First-principles data

AlVO4 (space group I-4m2), (100) surface, 7.4 Å film
functional: SCAN
electron affinity: 6.81 eV

ordered HgS0.5Se0.5 (11-20) surface (space group P3m1), 4.3 Å film
functional: DFT (PBEsol)
electron affinity: 4.08 eV

Hf2ZrS6 (space group C2/m), atomically thin sheet, 2 layers
functional: DFT (PBE)
electron affinity: 5.49 eV

BiSbTe3 (space group R3m), atomically thin sheet, 3 layers
functional: HSE06 hybrid DFT
remark: doubtful
electron affinity: 4.43 eV

CsI, (110) film, about 11 Å thick, with Tl for the outermost Cs
functional: HSEsol
electron affinity: 2.87 eV

CsRbPt3S4 (space group Fmm2), (110) surface, 5.5 Å film
functional: r2SCAN meta-GGA
electron affinity: 3.01 eV

ordered Ge0.25Si0.75 (11-20) surface (space group R3m), 5.8 Å film, hydrogen-capped
functional: RPBE
electron affinity: 3.21 eV

InAl2PAs2 (100) surface (space group Imm2), 4.1 Å film
functional: DFT (PBE)
electron affinity: 3.64 eV

As2Se3 (space group R-3m), atomically thin sheet, 3 layers
functional: DFT-LDA
electron affinity: 5.06 eV

InGaAsBi (11-20) surface (space group R3m), 6.6 Å film
functional: DFT (PBEsol)
electron affinity: 4.43 eV

TlGaPAs (space group P3m1), (11-20) surface, 10.2 Å film
functional: DFT (PBEsol)
electron affinity: 4.28 eV

Li3PS4 (100) surface (space group I-42m), 5.5 Å film
functional: PW91
electron affinity: 3.00 eV

α-quartz GeO2 (0001) surface, 11.2 Å film
functional: HSE06@PBE
electron affinity: 4.62 eV

Cd5S2Se2Te (100) surface (space group I-4m2), 4.3 Å film
functional: DFT (PBEsol)
electron affinity: 3.83 eV

ilmenite-type LiTaO3 (0001) surface, 9.7 Å film
functional: DFT (PBE)
electron affinity: 2.17 eV

HfO2 (space group Pca21), (100) surface, 7.8 Å film
functional: DFT (PBEsol)
electron affinity: 3.17 eV
lab value: HfO2 (phase not stated): electron affinity 2.7 eV

Cd2HgS2Te (11-20) surface (space group P3m1), 8.6 Å film
functional: DFT-LDA
electron affinity: 4.71 eV

ordered Ga0.5Al0.5N, thin film exposing the (11-20) face, about 8 Å thick, with In for the outermost Ga
functional: HSE06@PBE
electron affinity: 3.68 eV

baddeleyite (ZrO2), (010) facet, 7.8 Å film
functional: DFT (PBEsol)
electron affinity: 1.55 eV
lab value: ZrO2 (phase not stated): electron affinity 2.5 eV

tetragonal PbO, atomically thin sheet, 3 layers
functional: r2SCAN+rVV10
electron affinity: 2.41 eV

ordered Mg0.25Zn0.75S (100) surface (space group Pmn2_1), 3.8 Å film
functional: PBE+D3(BJ)
electron affinity: 2.51 eV

4H-SnS2, atomically thin sheet, 1 layer
functional: PBE+D3
electron affinity: 5.19 eV
lab value: SnS2 (P-3m1): electron affinity 4.24 eV

Si3GeSn2 (11-20) surface (space group P3m1), 4.2 Å film, hydrogen-capped
functional: HSE06 hybrid DFT
electron affinity: 2.80 eV

ordered Sc0.25Al0.75N (010) surface (space group Cm), 4.8 Å film
functional: DFT-LDA
electron affinity: 3.11 eV

ordered In0.5Ga0.5Se (space group P6_3mc), atomically thin sheet, 3 layers
functional: PBE+D3(BJ)
remark: doubtful
electron affinity: 4.91 eV

α-quartz SiO2 (0001) surface (space group P3_121), 12.7 Å film
functional: DFT (PBEsol)
electron affinity: 4.69 eV
lab value: SiO2 (amorphous): electron affinity 0.9 eV (300 K, approximate)

ScGaN2 (space group P3m1), (11-20) surface, 10.2 Å film
functional: HSE06 hybrid DFT
electron affinity: 2.09 eV

chalcopyrite CuGaSe2 (110) surface (space group I-42d), 4.0 Å film
functional: DFT (PBE)
electron affinity: 3.42 eV
lab value: CuGaSe2 (I-42d): electron affinity 4 eV

W2MoTe4Se2, atomically thin sheet
functional: revTPSS
electron affinity: 3.56 eV

bridgmanite (MgSiO3), (001) facet, 7.1 Å film
functional: HSE06@PBE
electron affinity: 2.73 eV

GaAlNAs (space group P3m1), (11-20) surface, 5.3 Å film
functional: DFT (PBE)
electron affinity: 4.18 eV

MgCdZnTe3 (11-20) surface (space group P3m1), 9.1 Å film
functional: PBE+D3
electron affinity: 3.69 eV